r2SCAN run on BeCd4S2Te3 (space group R3m) finished: volume = 28.6 Å³/atom
PBE0 run on KCaBN2 (space group I-4m2) finished: volume = 20.7 Å³/atom
r2SCAN run on cubic ScRhNiIn (space group F4̄3m, No. 216) finished: density of states within about 0.2 eV of the Fermi level = 0.745 states/eV per atom, mean Fermi velocity = 4.170 10⁵ m/s
r2SCAN run on MgZn3O4 (space group P-4m2), +2% biaxial strain in the (001) plane finished: mean lattice thermal conductivity at 300 K = 30.84 W/(m K), lattice thermal conductivity across the c axis at 300 K = 33.61 W/(m K), lattice thermal conductivity along the c axis at 300 K = 25.28 W/(m K), mean lattice thermal conductivity at 300 K with a single isotope of each element = 33.11 W/(m K)
PBEsol run on rhombohedral Mg₂Pb₂SnS₅ (space group R3m, No. 160) finished: lowest optical phonon at the zone centre (negative if imaginary) = 37.85 cm⁻¹
r2SCAN+rVV10 run on orthorhombic BSeCl (space group Amm2, No. 38), +2% [010] uniaxial strain finished: volume = 24.5 Å³/atom
PBEsol run on monoclinic Ca₂TaO₃ (space group C2/m, No. 12), fixed Ca₂VO₃ cell (remark: doubtful: a missing or small moment may come from starting with too little spin, or none) finished: density of states within about 0.4 eV of the Fermi level = 0.276 states/eV per atom
PBEsol run on monoclinic NaLiAu₂Pb₂Te₄ (space group P2, No. 3) finished: volume = 29.3 Å³/atom